Computed values

| compound | case | functional | remark | result |
|---|---|---|---|---|
| an isolated pair of neutral He and B atoms | lowest electronic state found, relative to the separate atoms | scalar-relativistic CCSD(T) | not checked against measurements | interaction energy (2 Å apart) 0.276 eV; interaction energy (2.2 Å apart) 0.142 eV; interaction energy (2.4 Å apart) 0.069 eV; interaction energy (2.6 Å apart) 0.031 eV |
| the gas-phase silylation CuI + Si2H6 → Cu(SiH3) + SiH3I | - | r2SCAN-D4//ωB97X-D3(BJ) | not checked against measurements | reaction enthalpy at 298 K 17.1 kJ/mol |
| solid W(iPr-guan)(C3H7N)Cl3 (C3H7N has SMILES CC(C)[N-2]) | ordered model of a disordered molecular solid, P-1 symmetry, primitive-cell Z = 2 | rev-vdW-DF2 | this method missed its lab check on differences between like compounds; this functional's sublimation energies depend on the pseudopotentials | static sublimation energy (no vibrations) 140.0 kJ/mol; sublimation enthalpy at 298 K (estimated as the static energy minus 2RT) 135.0 kJ/mol; energy to separate the crystal into unrelaxed molecules 149.0 kJ/mol; energy change of a free molecule on relaxing from its shape in the crystal -9.0 kJ/mol |
| dissociation step c-CH(SiH2)CHCHCHCH(ad) → c-C5H5(ad) + SiH2(ad) on the Si-terminated (011) face of MnP-structured RhSi (axis convention b < a < c) | - | rev-vdW-DF2 | this method missed its lab check | activation barrier from the adsorbed reactant 0.75 eV |